Q: What does optB88-vdW//rev-vdW-DF2 give for the reaction Rh(CH2CHCHCH2)(Cp)* → Rh(CH2CHCHCH)(Cp)* + H* on Rh(111) (remark: this method puts whole depositions too far uphill)?
A: The ΔEr (each adsorbed species calculated separately) is -0.61 eV.

Task: estimate the optB88-vdW//rev-vdW-DF2 result for the elementary step AlFI3* → AlI3* + F* at the Al/Ir-terminated (110) surface of IrAl (remark: this method puts whole depositions too far uphill; a bond is so stretched that an adsorbate may be little more than its pieces).
Answer: ΔEr (each adsorbed species calculated separately) 0.76 eV

Task: estimate the RPBE//rev-vdW-DF2 result for SiF3(ads) → SiF2(ads) + F(ads) on the Ru(0001) surface (remark: not checked against measurements).
Answer: ΔEr (each adsorbed species calculated separately) 0.73 eV

Q: What does rev-vdW-DF2 give for decomposition of adsorbed CH2CCHCCH to adsorbed CH2CCHC and adsorbed CH on Al-terminated θ-CuAl2(001) (remark: not checked against measurements; the surface itself rearranges)?
A: The ΔEr (each adsorbed species calculated separately) is -0.34 eV.

Task: estimate the ωB97M-V//r2SCAN+rVV10 result for the reaction Si-H* + SiMe3(NMe2) → Si-SiMe3* + HNMe2 (SiMe3(NMe2) = (dimethylamino)trimethylsilane) on α-cristobalite SiO2(101) with 4.9 Si-H per nm² (1.63 nm² cell) (remark: not checked against measurements).
Answer: ΔE_rxn (separated reactants → adsorbed products) 0.34 eV, ΔE, separated reactants → separated products 0.54 eV and by-product desorption energy 0.20 eV

Task: estimate the r2SCAN+rVV10//rev-vdW-DF2 result for the reaction MoHCp2* → MoH(Cp)* + (Cp)* on Mo(321) (remark: this method puts whole depositions too far uphill).
Answer: ΔEr (each adsorbed species calculated separately) -0.79 eV

Task: estimate the HSE06-D3(BJ)//r2SCAN+rVV10 result for the reaction MoCl5 → MoCl4* + Cl* (with one of the surface's O pulled off it and onto the Mo in the product's settled form, so that the unit has no bond to the surface) on a-Al2O3 with an OH site density of 7.2 sites/nm² (1.11 nm² cell) (remark: not checked against measurements; one patch of a glass that a learned potential made; other bonds change too; the slab has a lower form).
Answer: ΔE, separated reactants → adsorbed products, annealed surface -3.46 eV

Q: What does r2SCAN on r2SCAN+rVV10 geometries give for the reaction As-As + H2O → As-OH + H-As of one molecule with one As-As bond in As2Se3 in the amorphous state (at one 2.52 Å bond picked for a low transition state, with the attacked As bonded to 2 Se and 1 As, and the leaving As to 2 Se and 1 As at angles of 86° and 96° to the bond) (remark: the same calculation in r2SCAN+rVV10 missed its lab check on reaction energies; a learned potential made the glass; other bonds change too; includes a lasting rearrangement of the glass)?
A: The reaction energy relative to the gas-phase molecule and the pristine glass (negative = exothermic) is 0.76 eV.

Q: What does HSE06-D3(BJ)//r2SCAN+rVV10 give for the reaction O-H* + O-Si(SiCl3)Cl2* → (O)2Si(SiCl3)Cl* + HCl (later ligand exchange; following O-H* + Si2Cl6 → O-Si(SiCl3)Cl2* + HCl; the grafted Si is bonded to one O of the surface; SiCl3 = trichlorosilyl) on Si(100)-(2×1) with 0.5 ML OH and 0.5 ML H, one of each per dimer, every OH on the same side of the dimer row (1.18 nm² cell) (remark: not checked against measurements; may be largely strain)?
A: The overall reaction energy, products separated is 0.61 eV and the E_rxn, adsorbed final state, no desorption is 0.84 eV.

Task: estimate the r2SCAN+rVV10//rev-vdW-DF2 result for the dissociation of adsorbed Cp into adsorbed cyclo[CCHCHCHCH] and an adsorbed H atom on Ir(211) (remark: not checked against measurements).
Answer: ΔEr (each adsorbed species calculated separately) -0.10 eV

Task: estimate the rev-vdW-DF2 result for *SiH2N(C(CH3)(NCH3))(CH3) → *Me-amd + *SiH2 on NiSi2(111) (Si-term.) (Me-amd: N,N'-dimethylacetamidinate) (remark: not checked against measurements).
Answer: ΔEr (each adsorbed species calculated separately) 0.07 eV

Q: What does r2SCAN+rVV10//rev-vdW-DF2 give for the surface step Al(Me-amd)(C2H5)* → Al(C2H5)* + Me-amd* on the Al/Co-terminated CoAl(110) surface (Me-amd: N,N'-dimethylacetamidinate) (remark: this method puts whole depositions too far uphill; the slab's lower magnetic state isn't used)?
A: The ΔEr (each adsorbed species calculated separately) is -0.29 eV.

Task: estimate the HSE06-D3(BJ)//r2SCAN+rVV10 result for the reaction O-H* + InEt3 → O-InEt2* + C2H6 (first ligand exchange) on hydroxylated rutile-SnO2(110) carrying 4.7 terminal OH nm⁻² and 4.7 bridging OH nm⁻² (1.29 nm² cell) (remark: not checked against measurements; sensitive to the slab's thickness).
Answer: reaction energy from separated reactants to separated products, best site found -2.36 eV

Task: estimate the RPBE//r2SCAN+rVV10 result for the reaction Br* + H* → HBr(g) (recombinative desorption) at an atom of a step's edge and the lower terrace's nearest (Si-Br and C-H) on 4H-SiC(000-1) with bilayer-height steps and H termination away from the reaction site (2.62 nm² cell) (remark: not checked against measurements; other bonds change too).
Answer: overall reaction energy, products separated 3.84 eV, E_rxn, adsorbed final state, no desorption 3.53 eV and product desorption energy 0.31 eV

Task: estimate the RPBE//rev-vdW-DF2 result for Al(CH3)Cl2(ads) → Al(CH3)Cl(ads) + Cl(ads) on the Cu(111) surface (remark: this method puts whole depositions too far uphill).
Answer: ΔEr (each adsorbed species calculated separately) 0.24 eV

Task: estimate the r2SCAN+rVV10 result for the reaction Ru(PhEt)(Et-chd) → Ru(PhEt)* + Et-chd* (Ru(PhEt)(Et-chd) = (1-ethyl-1,4-cyclohexadiene)(ethylbenzene)ruthenium) on bare W(110) slab (1.13 nm² cell) (remark: not checked against measurements).
Answer: ΔE_rxn (separated reactants → adsorbed products) -6.32 eV